Simulation summary

r²SCAN+rVV10 run on CaMg2BiAs [No. 156] finished: electron effective mass = 0.39 m_e
r²SCAN shifted to the HSE06 gap run on Ba5Nb2O10 [No. 36] finished: refractive index at long wavelengths = 2.00, electronic permittivity = 4.02, refractive index at 589 nm = 2.05, birefringence at long wavelengths = 0.021, birefringence at 589 nm = 0.023, Abbe number = 31
r2SCAN run on Rb2NaDyF6 [Fm-3m] finished: formation energy = -3.60 eV/atom
r²SCAN+rVV10 run on C13H11Br2NO3S2 [P-1] finished: nearest neighbours (C–S) = 1.64 Å, nearest neighbours (C–Br) = 1.89 Å
r2SCAN run on LaAgAuSi2 [I-4m2] finished: field gradient Vzz (La) = 1.70 ×10²¹ V/m², field gradient's asymmetry (La) = 0.00, quadrupole coupling size (La) = 8.49 MHz, highest NQR line (La) = 1.82 MHz, field gradient Vzz (Ag) = -3.84 ×10²¹ V/m², field gradient's asymmetry (Ag) = 0.00
r2SCAN run on Bi6O5F8 [No. 1] finished: bulk modulus = 62 GPa
r²SCAN+U+rVV10 run on Rb3KVCl6 [No. 167] finished: nearest neighbours (V–Cl) = 2.53 Å, nearest neighbours (K–Cl) = 3.04 Å, nearest neighbours (Rb–Cl) = 3.27 Å
r2SCAN run on La9Sn3C2 [No. 164] finished: shear modulus = 29.2 GPa, Young's modulus = 72.8 GPa, Poisson ratio = 0.25, density = 6.58 g/cm³, hydrostatic bulk modulus = 48.1 GPa, universal anisotropy index = 0.02
r²SCAN+rVV10 shifted to the HSE06 gap run on AgAlBr2Cl2 [No. 1] finished: onset of direct absorption at 1 per μm = 4.97 eV, calculated onset above band gap = 0.26 eV, onset of direct absorption at 10 per μm = 5.99 eV, direct absorption at 589 nm = 0.00 per μm, efficiency of an ideal solar cell 0.5 μm thick by direct absorption = 0.0 %
HSE06 run on Ni2Pd6Pt [C2/m] finished: calculated band gap = 0.00 eV
r2SCAN run on PdTi4S8 [C2/m] finished: elastic constant (C44) = 20.3 GPa, elastic constant (C55) = 21.5 GPa, elastic constant (C66) = 57.8 GPa, elastic constant (C15) = 4.5 GPa, elastic constant (C25) = -5.2 GPa, elastic constant (C35) = -0.4 GPa
r2SCAN run on Ba2Ag5Ga5 [No. 38] finished: reflectance (450 nm) = 58 %, reflectance (550 nm) = 59 %, reflectance (633 nm) = 61 %, reflectance (650 nm) = 61 %